Computed values

## In2 Mg3 Sc4 [P-3m1]
r²SCAN results
reflectivity for light of wavelength 450 nm: 46 %
reflectivity for light of wavelength 550 nm: 53 %
reflectivity for light of wavelength 633 nm: 59 %
reflectivity for light of wavelength 650 nm: 59 %

## Au6 Ca1 Sc5 [Immm]
r²SCAN results
reflectivity for light of wavelength 450 nm: 30 %
reflectivity for light of wavelength 550 nm: 35 %
reflectivity for light of wavelength 633 nm: 51 %
reflectivity for light of wavelength 650 nm: 53 %

## Ca1 Os2 P2 [I4/mmm]
r²SCAN results
reflectivity for light of wavelength 450 nm: 39 %
reflectivity for light of wavelength 550 nm: 43 %
reflectivity for light of wavelength 633 nm: 34 %
reflectivity for light of wavelength 650 nm: 32 %

## Co4 Ti5 Zr1 [P4/mmm]
r²SCAN results
reflectivity for light of wavelength 450 nm: 54 %
reflectivity for light of wavelength 550 nm: 51 %
reflectivity for light of wavelength 633 nm: 50 %
reflectivity for light of wavelength 650 nm: 51 %

## Ga7 La2 Pd1 [P4mm]
r²SCAN results
reflectivity for light of wavelength 450 nm: 58 %
reflectivity for light of wavelength 550 nm: 61 %
reflectivity for light of wavelength 633 nm: 62 %
reflectivity for light of wavelength 650 nm: 62 %

## Ag4 Au3 Zn1 [Immm]
r²SCAN results
reflectivity for light of wavelength 450 nm: 65 %
reflectivity for light of wavelength 550 nm: 88 %
reflectivity for light of wavelength 633 nm: 93 %
reflectivity for light of wavelength 650 nm: 93 %

## Ir3 Pt1 Rh12 [P4/mmm]
r²SCAN results
reflectivity for light of wavelength 450 nm: 77 %
reflectivity for light of wavelength 550 nm: 81 %
reflectivity for light of wavelength 633 nm: 81 %
reflectivity for light of wavelength 650 nm: 81 %

## La6RuAg5 [Cmmm]
r²SCAN results
reflectivity for light of wavelength 450 nm: 48 %
reflectivity for light of wavelength 550 nm: 58 %
reflectivity for light of wavelength 633 nm: 51 %
reflectivity for light of wavelength 650 nm: 51 %

## Ir1 La1 Y1 Zn1 [F-43m]
r²SCAN results
reflectivity for light of wavelength 450 nm: 50 %
reflectivity for light of wavelength 550 nm: 39 %
reflectivity for light of wavelength 633 nm: 39 %
reflectivity for light of wavelength 650 nm: 40 %

## Au1 Hg2 In1 S4 [I-42m]
r2SCAN+rVV10 results
reflectivity for light of wavelength 450 nm: 25 %
reflectivity for light of wavelength 550 nm: 29 %
reflectivity for light of wavelength 633 nm: 28 %
reflectivity for light of wavelength 650 nm: 27 %

## Al1 Au4 Mg5 [P4/mmm]
r²SCAN results
reflectivity for light of wavelength 450 nm: 86 %
reflectivity for light of wavelength 550 nm: 88 %
reflectivity for light of wavelength 633 nm: 87 %
reflectivity for light of wavelength 650 nm: 87 %

## La6 S3 Se2 Te1 [C2/m]
r2SCAN+rVV10 results
reflectivity for light of wavelength 450 nm: 16 %
reflectivity for light of wavelength 550 nm: 18 %
reflectivity for light of wavelength 633 nm: 49 %
reflectivity for light of wavelength 650 nm: 55 %

## ScRhP [P21/m]
r²SCAN results
reflectivity for light of wavelength 450 nm: 48 %
reflectivity for light of wavelength 550 nm: 48 %
reflectivity for light of wavelength 633 nm: 47 %
reflectivity for light of wavelength 650 nm: 47 %

## Al1 Nd1 Pt1 [Pnma]
r²SCAN results
reflectivity for light of wavelength 450 nm: 49 %
reflectivity for light of wavelength 550 nm: 51 %
reflectivity for light of wavelength 633 nm: 56 %
reflectivity for light of wavelength 650 nm: 57 %

## TiNi3 [P63/mmc]
r²SCAN results
reflectivity for light of wavelength 450 nm: 63 %
reflectivity for light of wavelength 550 nm: 64 %
reflectivity for light of wavelength 633 nm: 63 %
reflectivity for light of wavelength 650 nm: 62 %

## Al8 Pt1 [I4/mmm]
r²SCAN results
reflectivity for light of wavelength 450 nm: 77 %
reflectivity for light of wavelength 550 nm: 75 %
reflectivity for light of wavelength 633 nm: 80 %
reflectivity for light of wavelength 650 nm: 81 %

## indium(I) selenide [P63/mmc]
r2SCAN+rVV10 results
reflectivity for light of wavelength 450 nm: 59 %
reflectivity for light of wavelength 550 nm: 56 %
reflectivity for light of wavelength 633 nm: 56 %
reflectivity for light of wavelength 650 nm: 57 %

## La1 Pt4 Si1 [Cmcm]
r²SCAN results
reflectivity for light of wavelength 450 nm: 52 %
reflectivity for light of wavelength 550 nm: 54 %
reflectivity for light of wavelength 633 nm: 54 %
reflectivity for light of wavelength 650 nm: 54 %

## Pt1 Rh9 W2 [P4/mmm]
r²SCAN results
reflectivity for light of wavelength 450 nm: 70 %
reflectivity for light of wavelength 550 nm: 70 %
reflectivity for light of wavelength 633 nm: 73 %
reflectivity for light of wavelength 650 nm: 73 %

## Cu1 P2 Pd1 Sr1 [I-4m2]
r²SCAN results
reflectivity for light of wavelength 450 nm: 37 %
reflectivity for light of wavelength 550 nm: 41 %
reflectivity for light of wavelength 633 nm: 43 %
reflectivity for light of wavelength 650 nm: 43 %

## Mn1 Ru4 V5 [P4/mmm]
r²SCAN results
reflectivity for light of wavelength 450 nm: 60 %
reflectivity for light of wavelength 550 nm: 57 %
reflectivity for light of wavelength 633 nm: 58 %
reflectivity for light of wavelength 650 nm: 58 %

## Au4 Ba2 Bi1 Zn3 [P-4m2]
r²SCAN results
reflectivity for light of wavelength 450 nm: 65 %
reflectivity for light of wavelength 550 nm: 64 %
reflectivity for light of wavelength 633 nm: 63 %
reflectivity for light of wavelength 650 nm: 64 %

## C1 Mo1 Ta1 [P4/nmm]
r²SCAN results
reflectivity for light of wavelength 450 nm: 50 %
reflectivity for light of wavelength 550 nm: 57 %
reflectivity for light of wavelength 633 nm: 56 %
reflectivity for light of wavelength 650 nm: 56 %

## Ag2 Ir1 Mg4 [R-3m]
r²SCAN results
reflectivity for light of wavelength 450 nm: 65 %
reflectivity for light of wavelength 550 nm: 66 %
reflectivity for light of wavelength 633 nm: 60 %
reflectivity for light of wavelength 650 nm: 58 %